Relaxed structures from a DFT study of Bi on P's site at the P core of the 30° Shockley partial in InP (F-43m)

They can include metastable forms and reference structures, such as a clean host or a free molecule. Learned potentials proposed many of the starting structures, and made any amorphous part.

The defect in the dipole's cell (BiIn288P287, charge -2), relaxed in r2SCAN:
576
Lattice="22.3452 -20.4671 0.9988 21.172 20.4671 -0.9253 0 0 16.707" pbc="T T T"
P 13.012 9.805 -0.404
In 27.552 7.208 -0.253
P 27.518 9.762 -0.252
In 15.44 10.637 -0.273
In 29.919 10.611 -0.33
P 17.901 6.387 -0.225
P 25.145 6.367 -0.193
In 20.317 7.225 -0.19
P 20.289 9.781 -0.204
In 22.702 10.627 -0.2
P 15.469 13.198 -0.246
P 22.705 13.184 -0.159
In 17.892 14.043 -0.168
In 25.112 14.034 -0.196
In 25.22 3.813 -0.134
P 17.965 16.6 -0.072
P 25.143 16.592 -0.105
In 15.854 0.436 0.036
In 22.942 0.411 0.023
In 20.387 17.466 -0.049
P 13.517 -0.477 0.136
In 27.997 -2.98 0.235
In 13.539 -3.03 0.294
P 30.53 -7.22 0.392
P 32.977 -3.737 0.369
In 11.183 -6.561 0.486
In 32.951 -6.316 0.484
P 11.215 -4.047 0.49
P 8.758 -7.322 0.645
In 6.364 -3.004 0.742
In 35.417 -2.927 0.852
P 6.405 -0.441 0.958
In 4.074 0.48 1.011
P 42.943 -0.442 1.118
In 40.555 0.425 1.176
P 35.62 -0.395 1.282
P 4.412 3.018 1.25
In 6.861 3.871 1.348
P 6.921 6.422 1.435
In 35.927 3.881 1.52
P 35.972 6.432 1.558
In 9.368 7.221 1.623
P 11.904 2.925 1.73
P 33.523 3.12 1.689
In 31.152 7.269 1.707
P 31.142 9.811 1.74
In 11.799 10.681 1.667
P 9.997 -0.652 1.764
In 14.313 3.826 1.848
P 14.251 6.386 1.765
P 28.766 6.378 1.83
P 16.658 9.788 1.826
In 26.316 10.621 1.841
In 28.829 3.819 1.89
P 21.53 6.375 1.906
In 16.674 7.229 1.853
In 23.94 7.22 1.895
P 23.908 9.776 1.885
In 19.078 10.633 1.883
P 19.096 13.192 1.923
P 26.31 13.177 1.879
In 21.511 14.044 1.939
P 31.262 -0.455 1.977
P 19.192 2.974 1.956
P 26.43 2.966 1.958
In 21.602 3.82 1.97
P 21.571 16.602 2.034
In 23.982 17.473 2.007
P 24.178 -0.443 2.108
In 19.355 0.425 2.133
In 26.577 0.413 2.071
P 16.959 -0.431 2.18
In 12.272 0.413 2.161
P 19.526 -17.482 2.303
In 21.932 -16.617 2.256
P 22.006 -14.059 2.339
In 21.995 -6.393 2.338
P 21.929 -3.839 2.261
In 17.105 -2.984 2.297
In 24.342 -2.993 2.269
In 33.507 0.654 2.333
In 17.202 -13.196 2.398
In 24.42 -13.2 2.35
P 17.204 -10.643 2.425
P 24.444 -10.643 2.375
In 19.611 -9.795 2.375
In 26.867 -9.804 2.416
P 19.585 -7.24 2.355
P 26.857 -7.244 2.384
In 14.76 -6.41 2.446
P 14.714 -3.856 2.4
P 29.232 -3.836 2.356
In 31.653 -2.952 2.394
In 29.279 -6.393 2.46
In 9.979 -3.124 2.509
P 31.729 -10.671 2.563
In 12.382 -9.829 2.565
P 12.367 -7.281 2.604
P 34.165 -7.211 2.601
In 7.54 -6.447 2.721
In 36.599 -6.396 2.831
P 7.569 -3.899 2.782
P 36.659 -3.837 2.923
In 7.848 0.415 2.887
In 39.105 -3.01 3.023
P 2.966 -0.433 3.11
P 39.364 -0.46 3.246
In 0.58 0.438 3.169
In 36.976 0.372 3.355
P 8.136 2.934 3.399
P 37.097 2.956 3.574
P 10.588 6.317 3.731
In 34.779 7.262 3.665
In 10.597 3.73 3.754
In 32.383 3.974 3.806
P 32.353 6.499 3.796
In 13.005 7.216 3.835
P 13.009 9.791 3.773
In 29.931 10.644 3.832
In 27.56 7.231 3.918
P 27.528 9.786 3.92
In 15.434 10.638 3.904
P 15.458 13.202 3.931
P 15.539 2.971 3.974
P 30.038 2.962 3.964
In 17.963 3.818 4.029
In 25.222 3.82 4.039
P 17.894 6.376 3.954
P 25.156 6.376 3.98
In 20.312 7.222 3.989
P 20.291 9.78 3.972
In 22.705 10.631 3.977
P 22.718 13.19 4.017
In 17.883 14.042 4.013
In 25.128 14.048 3.982
In 30.122 0.383 4.106
P 22.821 2.969 4.065
P 17.947 16.599 4.117
P 25.191 16.61 4.067
In 20.367 17.464 4.13
P 27.732 -0.453 4.197
P 20.591 -0.439 4.206
In 15.689 0.425 4.237
In 22.982 0.418 4.189
P 23.128 -17.471 4.341
In 25.551 -16.61 4.347
In 20.723 -2.99 4.345
In 18.314 -16.63 4.399
P 25.628 -14.05 4.439
In 20.795 -13.209 4.432
P 23.207 -7.24 4.436
In 18.383 -6.398 4.449
P 18.323 -3.845 4.377
P 25.564 -3.844 4.376
In 27.983 -2.994 4.419
P 13.263 -0.445 4.368
P 18.388 -14.067 4.475
In 28.05 -13.192 4.513
P 20.812 -10.649 4.463
P 28.089 -10.632 4.522
In 16.007 -9.805 4.526
In 23.225 -9.797 4.459
P 15.983 -7.255 4.517
In 25.626 -6.399 4.46
P 32.989 -3.726 4.543
In 13.496 -2.996 4.474
P 13.609 -10.663 4.621
In 30.52 -9.788 4.632
P 30.533 -7.215 4.569
In 11.13 -6.388 4.673
In 32.953 -6.309 4.66
P 11.088 -3.806 4.695
P 8.742 -7.272 4.797
In 6.438 -3.016 4.909
In 35.455 -2.972 5.023
P 6.702 -0.455 5.016
In 33.592 0.648 5.13
In 4.273 0.431 5.152
P 42.879 -0.443 5.299
In 40.49 0.427 5.376
P 4.443 2.986 5.42
P 35.836 -0.473 5.486
In 6.886 3.822 5.475
P 6.932 6.387 5.59
In 35.953 3.891 5.679
P 35.98 6.439 5.743
In 9.367 7.211 5.788
In 11.796 10.677 5.84
P 11.854 2.888 5.925
P 33.567 3.097 5.865
P 14.236 6.362 5.946
In 31.146 7.28 5.899
P 31.139 9.819 5.905
In 14.283 3.796 6.035
In 28.817 3.825 6.03
P 28.761 6.383 6
In 16.662 7.217 6.028
P 16.653 9.779 5.999
In 26.315 10.616 6.018
P 19.2 2.975 6.13
P 26.421 2.967 6.131
In 21.609 3.82 6.146
P 21.532 6.375 6.08
In 23.943 7.219 6.068
P 23.907 9.774 6.062
In 19.074 10.626 6.058
P 19.098 13.185 6.094
P 26.304 13.171 6.061
In 21.512 14.043 6.11
P 31.468 -0.382 6.181
P 21.577 16.602 6.198
In 23.986 17.48 6.165
P 16.991 -0.441 6.281
P 24.153 -0.447 6.302
In 19.379 0.425 6.27
In 26.541 0.413 6.272
In 21.92 -16.615 6.433
P 21.927 -3.839 6.449
P 19.51 -17.481 6.478
P 21.997 -14.057 6.515
In 24.412 -13.197 6.522
P 24.444 -10.638 6.549
P 19.585 -7.239 6.543
In 21.994 -6.393 6.521
P 14.723 -3.867 6.536
P 29.259 -3.811 6.53
In 17.112 -2.992 6.455
In 24.339 -2.996 6.452
In 12.138 0.402 6.538
In 17.208 -13.192 6.576
P 17.206 -10.639 6.612
In 19.613 -9.794 6.558
In 26.863 -9.783 6.597
P 26.864 -7.225 6.561
In 14.769 -6.42 6.605
In 29.29 -6.372 6.637
In 31.682 -2.906 6.57
P 31.728 -10.68 6.736
In 12.384 -9.838 6.705
P 12.374 -7.293 6.702
P 34.16 -7.215 6.777
In 7.535 -6.463 6.903
In 9.944 -3.126 6.899
In 36.594 -6.402 7.019
P 7.541 -3.918 6.996
P 36.645 -3.845 7.13
In 39.083 -2.996 7.209
P 3 -0.424 7.211
In 7.692 0.444 7.193
In 0.605 0.436 7.286
P 39.3 -0.443 7.46
In 36.912 0.453 7.606
P 8.098 2.963 7.585
P 9.962 -0.64 7.654
P 37.098 3.007 7.764
In 34.764 7.274 7.843
In 10.573 3.744 7.944
P 10.578 6.326 7.907
P 13.007 9.792 7.948
In 32.367 3.895 7.954
P 32.357 6.447 7.963
In 12.999 7.218 8.012
In 29.92 10.611 8.004
P 15.567 2.975 8.145
P 30 2.997 8.13
P 17.901 6.388 8.128
In 27.553 7.208 8.098
P 20.289 9.782 8.149
P 27.518 9.762 8.096
In 15.435 10.63 8.08
P 15.465 13.192 8.106
In 30.178 0.451 8.211
P 22.817 2.964 8.246
In 17.977 3.835 8.201
In 25.222 3.813 8.219
P 25.146 6.367 8.158
In 20.318 7.226 8.164
In 22.701 10.626 8.154
P 22.704 13.184 8.194
In 17.889 14.04 8.183
In 25.111 14.034 8.159
P 25.139 16.591 8.243
P 27.785 -0.435 8.345
P 17.961 16.597 8.279
In 20.383 17.465 8.3
P 20.545 -0.435 8.395
In 15.88 0.443 8.384
In 22.946 0.411 8.378
P 23.133 -17.474 8.506
In 25.557 -16.613 8.506
In 20.706 -2.986 8.525
P 13.548 -0.484 8.474
In 18.328 -16.619 8.584
P 25.629 -14.053 8.601
In 20.799 -13.205 8.612
P 20.819 -10.647 8.642
In 23.231 -9.793 8.636
P 23.215 -7.237 8.613
In 18.366 -6.393 8.629
In 25.633 -6.391 8.639
P 18.301 -3.837 8.561
P 25.577 -3.835 8.553
In 13.558 -3.038 8.644
In 27.997 -2.979 8.589
P 18.393 -14.06 8.656
In 28.053 -13.201 8.661
P 28.088 -10.638 8.687
In 15.989 -9.8 8.706
P 15.961 -7.245 8.702
P 30.529 -7.219 8.744
P 32.976 -3.736 8.722
P 13.58 -10.638 8.804
In 30.519 -9.792 8.804
In 11.189 -6.575 8.838
In 32.95 -6.316 8.837
P 11.234 -4.058 8.848
P 8.758 -7.321 8.953
In 6.359 -3.007 9.087
In 35.417 -2.927 9.205
P 6.413 -0.44 9.182
P 42.937 -0.443 9.447
In 4.081 0.476 9.362
In 40.551 0.425 9.519
P 35.62 -0.395 9.637
P 4.41 3.015 9.606
In 6.855 3.878 9.644
P 6.919 6.427 9.764
P 10.038 -0.656 9.885
In 35.927 3.882 9.875
P 35.971 6.433 9.915
P 33.522 3.121 10.044
In 9.367 7.22 9.969
In 11.799 10.681 10.018
P 11.902 2.926 10.075
P 14.249 6.385 10.118
In 31.15 7.275 10.057
P 31.137 9.819 10.085
In 14.312 3.826 10.201
In 28.828 3.82 10.243
P 28.766 6.379 10.182
In 16.672 7.227 10.206
In 23.938 7.214 10.248
P 16.655 9.786 10.179
P 23.904 9.768 10.238
In 19.074 10.63 10.235
In 26.313 10.608 10.192
P 26.306 13.161 10.229
P 31.263 -0.454 10.332
P 19.189 2.973 10.311
P 26.43 2.966 10.312
In 21.6 3.817 10.324
P 21.527 6.372 10.259
P 19.09 13.188 10.275
In 21.504 14.041 10.29
In 26.578 0.413 10.426
P 21.562 16.599 10.385
In 23.974 17.467 10.353
P 16.958 -0.43 10.536
P 24.178 -0.443 10.465
In 12.282 0.415 10.476
In 19.354 0.424 10.487
In 21.932 -16.617 10.607
P 21.93 -3.838 10.618
In 24.342 -2.993 10.625
P 19.526 -17.483 10.654
P 22.005 -14.059 10.691
In 24.419 -13.2 10.693
P 24.444 -10.643 10.725
In 19.611 -9.795 10.731
P 19.585 -7.24 10.713
P 26.857 -7.242 10.739
In 21.995 -6.392 10.694
P 29.232 -3.835 10.71
In 17.104 -2.983 10.652
In 31.653 -2.951 10.747
In 33.508 0.655 10.688
In 17.201 -13.196 10.754
P 17.204 -10.642 10.783
In 26.866 -9.801 10.772
In 14.755 -6.407 10.801
In 29.28 -6.392 10.814
P 14.711 -3.853 10.761
In 9.959 -3.104 10.828
P 31.73 -10.671 10.912
In 12.378 -9.823 10.921
In 7.989 0.54 10.939
P 12.36 -7.274 10.967
P 34.165 -7.211 10.953
In 7.55 -6.5 11.044
P 7.574 -3.962 11.089
In 36.6 -6.396 11.183
P 36.659 -3.837 11.276
In 39.106 -3.009 11.375
P 2.937 -0.437 11.442
In 0.558 0.436 11.5
P 39.369 -0.46 11.596
In 36.979 0.372 11.707
P 8.162 3.001 11.695
P 37.098 2.956 11.928
In 34.776 7.265 12.02
In 10.618 3.759 12.106
P 10.598 6.34 12.08
P 32.349 6.506 12.15
P 13.013 9.801 12.126
In 32.382 3.979 12.16
In 13.014 7.229 12.191
In 29.931 10.643 12.186
P 15.53 2.969 12.329
P 30.037 2.964 12.318
P 17.888 6.37 12.307
P 25.154 6.373 12.334
In 20.305 7.212 12.342
In 27.559 7.228 12.272
P 20.279 9.768 12.325
P 27.527 9.782 12.274
In 15.437 10.643 12.258
In 22.691 10.608 12.33
P 15.459 13.206 12.285
In 25.098 13.991 12.335
P 22.819 2.967 12.42
In 17.954 3.813 12.383
In 25.22 3.817 12.393
P 22.69 13.162 12.369
In 17.884 14.044 12.367
P 25.133 16.542 12.418
In 22.977 0.416 12.544
In 30.123 0.385 12.461
P 17.947 16.601 12.47
In 20.367 17.467 12.485
P 27.733 -0.452 12.552
P 20.585 -0.44 12.564
In 15.659 0.421 12.583
P 23.126 -17.473 12.692
In 25.542 -16.59 12.692
P 18.318 -3.843 12.734
P 25.565 -3.845 12.732
In 20.719 -2.991 12.701
P 13.223 -0.433 12.711
In 18.316 -16.63 12.752
P 18.39 -14.068 12.829
P 25.627 -14.036 12.785
In 20.798 -13.21 12.786
P 20.814 -10.65 12.817
In 23.227 -9.798 12.811
P 23.208 -7.241 12.79
In 18.378 -6.396 12.803
In 25.628 -6.4 12.817
In 13.472 -2.98 12.823
In 27.984 -2.994 12.774
In 28.057 -13.201 12.859
P 28.093 -10.638 12.872
In 16.003 -9.801 12.881
P 15.977 -7.251 12.874
P 30.534 -7.215 12.921
P 32.991 -3.725 12.896
P 13.604 -10.659 12.978
In 30.522 -9.788 12.983
In 11.111 -6.351 13.024
In 32.955 -6.308 13.012
P 11.049 -3.756 13.045
P 8.736 -7.275 13.151
In 6.408 -3.266 13.251
Bi 6.863 -0.473 13.335
In 35.457 -2.97 13.377
In 4.168 0.482 13.504
In 33.594 0.649 13.485
P 42.882 -0.44 13.651
In 40.492 0.426 13.729
P 35.84 -0.472 13.84
P 4.416 3.024 13.776
In 6.884 3.799 13.812
P 6.936 6.374 13.937
In 35.954 3.891 14.033
P 35.981 6.439 14.095
In 9.368 7.215 14.139
P 33.567 3.099 14.217
In 11.797 10.68 14.193
P 11.843 2.89 14.28
P 14.238 6.366 14.3
In 31.143 7.287 14.255
P 31.133 9.827 14.268
In 14.272 3.795 14.392
In 28.816 3.826 14.384
P 21.528 6.37 14.434
P 28.76 6.384 14.355
In 16.662 7.219 14.383
In 23.939 7.211 14.423
P 16.654 9.781 14.353
P 23.902 9.765 14.416
In 19.074 10.626 14.412
In 26.311 10.603 14.374
P 19.096 13.186 14.449
P 26.299 13.154 14.417
P 31.47 -0.382 14.535
P 19.194 2.972 14.483
P 26.42 2.967 14.486
In 21.603 3.815 14.5
In 21.509 14.042 14.466
In 23.986 17.474 14.525
P 16.968 -0.438 14.634
In 19.361 0.422 14.624
In 26.54 0.413 14.626
P 21.574 16.601 14.553
P 24.151 -0.448 14.656
P 19.511 -17.482 14.831
In 21.921 -16.616 14.787
P 21.926 -3.84 14.802
In 17.095 -2.989 14.807
In 24.338 -2.997 14.806
P 22.002 -14.057 14.868
In 17.21 -13.192 14.93
In 24.415 -13.193 14.875
P 24.446 -10.636 14.902
In 19.613 -9.794 14.911
P 19.583 -7.239 14.896
P 26.867 -7.232 14.915
In 21.994 -6.394 14.875
P 14.703 -3.856 14.886
P 29.26 -3.812 14.883
In 31.683 -2.906 14.924
In 12.061 0.383 14.908
P 17.206 -10.639 14.965
In 26.87 -9.792 14.951
P 12.358 -7.277 15.05
In 14.756 -6.409 14.957
In 29.292 -6.374 14.99
P 31.729 -10.676 15.089
In 12.376 -9.825 15.057
P 34.162 -7.212 15.13
In 7.544 -6.512 15.287
In 9.905 -3.064 15.273
In 36.596 -6.4 15.373
P 7.541 -3.979 15.385
P 36.647 -3.843 15.484
In 39.086 -2.995 15.565
P 2.976 -0.427 15.579
In 0.589 0.436 15.656
P 39.308 -0.442 15.819
In 7.779 0.567 15.804
In 36.918 0.452 15.961
P 8.115 3.073 15.976
P 37.1 3.006 16.117
P 9.959 -0.631 16.212
In 34.764 7.275 16.194
In 10.602 3.781 16.307
In 32.367 3.895 16.307
P 10.59 6.355 16.264
P 32.357 6.448 16.315
In 13.011 7.234 16.365
P 15.562 2.972 16.499
P 30 2.997 16.483
In 30.178 0.45 16.564
P 22.815 2.964 16.599
In 17.971 3.833 16.554
P 20.539 -0.436 16.745
P 27.785 -0.436 16.697
P 23.133 -17.472 16.863
In 18.33 -16.62 16.938
In 25.55 -16.589 16.869
P 18.295 -3.836 16.909
P 25.577 -3.837 16.906
In 20.701 -2.987 16.876
P 18.395 -14.06 17.008
P 25.629 -14.036 16.962
In 20.802 -13.206 16.965
In 28.066 -13.218 17.019
P 28.094 -10.651 17.044
P 20.82 -10.647 16.994
In 23.233 -9.796 16.99
P 15.957 -7.242 17.049
P 23.216 -7.239 16.966
In 18.363 -6.391 16.98
In 25.635 -6.393 16.991
In 15.988 -9.798 17.057
P 13.579 -10.636 17.151
In 30.52 -9.794 17.159
